Calculated properties

Within MACE-MPA-0 (machine-learned potential), trigonal AsO6PbPt in P312 is found to have an E_f of -1.1 eV per atom.

Within SCAN+rVV10, Cd4Zn3S7 in R3m (remark: doubtful: it includes the strain energy of another functional's geometry) is found to have an E_f of -0.8 eV per atom.

Within r2SCAN+rVV10, rhombohedral AlBiSe3 in R3m is found to have an E_f of -0.6 eV per atom.

hexagonal Al2GaGeLa2 in P-6m2 was studied in LDA (remark: doubtful: it includes the strain energy of another functional's geometry), where its E_f equals -0.6 eV per atom.

orthorhombic Cu3La2Ni in Pmm2 was studied in PET-OMat-S (machine-learned potential), where its E_f equals -0.3 eV per atom.

Within r2SCAN, rhombohedral CPSc2 in R-3m is found to have an E_f of -1.0 eV per atom.

Within r2SCAN, tetragonal CHf2N2Ti in I4/mmm is found to have an E_f of -1.7 eV per atom.

Zn2Cd3S3Te2 in C2 was studied in r2SCAN, where its E_f equals -0.7 eV per atom.

Within HSE06, Ba4Ag in Pm-3m is found to have an E_f of -0.1 eV per atom.

orthorhombic Ca2SnTe3 in Immm was studied in r2SCAN, where its E_f equals -1.3 eV per atom.

Within PBEsol, hexagonal BBaCaFO3 in P-6 is found to have an E_f of -3.1 eV per atom.

Within r2SCAN, Co5Si in Cmmm (remark: doubtful) is found to have an E_f of -0.1 eV per atom.